Computed values

| Compound | Symmetry | Functional | V/N [A^3/atom] |
|---|---|---|---|
| trigonal tin oxide (Sn₂O) | #164 | r²SCAN | 20 |